{"formula": "Gd2Co2Si3Ge3", "sg": "C2", "xc": "GGA-PBEsol", "mixing enthalpy with respect to I4mm GdCoSi3 and I4mm GdCoGe3 [meV per atom]": 23.17, "VRH Poisson's ratio": 0.267, "longitudinal sound velocity v_l (polycrystalline) [km/s]": 5.274, "shear sound speed (polycrystalline) [km/s]": 2.972, "θ_D from elastic constants [K]": 388.1}